When ScRuPdSn (F-43m) is calculated with r²SCAN, the interband ε2 (0.5 eV) is 38, the interband ε2 (0.75 eV) is 21, the interband ε2 (1 eV) is 21, the interband ε2 (1.25 eV) is 17, the interband ε2 (1.5 eV) is 14 and the interband ε2 (2 eV) is 14.

When DyS2 (P4/nmm) is calculated with r²SCAN, the interband ε2 (0.5 eV) is 4.6, the interband ε2 (0.75 eV) is 1.3, the interband ε2 (1 eV) is 0.70, the interband ε2 (1.25 eV) is 0.71, the interband ε2 (1.5 eV) is 0.81 and the interband ε2 (2 eV) is 0.92.

We ran r²SCAN on SrMgPd (P4/nmm) and found that its interband ε2 (0.5 eV) is 61, its interband ε2 (0.75 eV) is 34, its interband ε2 (1 eV) is 43, its interband ε2 (1.25 eV) is 36, its interband ε2 (1.5 eV) is 20 and its interband ε2 (2 eV) is 8.7.

We ran r²SCAN on TmAu (Cmcm) and found that its interband ε2 (3 eV) is 4.0 and its interband ε2 (5 eV) is 6.1.